formula & space group & system & theory & remark & result \\
\hline
Pt1 S2 & - & free-standing 2D crystal, 180°-twisted bilayer, S-on-S stacking & DFT (PBE) & - & electron affinity 4.69 eV \\
Cd1 Te2 Zn1 & P$\bar{4}$m2 & - & BLYP & doubtful: it includes the strain energy of another functional's geometry & E$_{f}$ -0.49 eV/atom \\
Cl1 Cr1 P1 & - & free-standing 2D crystal, bilayer, 0° twist, P atop Cl & r2SCAN+rVV10 & - & largest atomic spin magnetic moment 2.719 Bohr magnetons \\
VTeSe & - & sheet & DFT (PBE) & doubtful & valence band maximum below the vacuum level 4.82 eV \\
Ga1 In1 S2 & - & free-standing 2D crystal & DFT-LDA & - & calculated E$_{g}$ 1.80 eV \\
S2 W1 & - & free-standing 2D crystal, 2L, θ = 180°, S atop W & DFT-LDA & - & valence band maximum below the vacuum level 5.50 eV \\
SnMgSi2N4 & Cm & - & r2SCAN meta-GGA & - & average distance from Si to its 4 nearest neighbors 1.746 Å \\
S1 Se1 Sn1 & - & free-standing 2D crystal, 180°-twisted bilayer, Se-on-Se stacking & HSEsol & doubtful & valence band maximum below the vacuum level 6.91 eV \\
Se1 Te1 W1 & - & free-standing 2D crystal, bilayer, 0° twist, Se atop W & r2SCAN meta-GGA & doubtful & valence band maximum below the vacuum level 4.12 eV \\
Co2 Cu1 Ni1 Pt2 & Pmm2 & 1:1 superlattice & PET-OMat-S (machine-learned potential) & - & isotropic shear modulus μ (Hill approximation) 83.30 GPa; aggregate Young's modulus Y (VRH) 218.0 GPa \\
Mn1 S2 & - & free-standing 2D crystal & r2SCAN meta-GGA & not the ground state; doubtful: it includes the strain energy of another functional's geometry & E$_{f}$ -0.79 eV/atom \\
Ge2 Ni2 Pt1 Ru1 Si2 & P1 & 2:2 superlattice & PET-OMat-S (machine-learned potential) & - & K$_{0}$ 157 GPa \\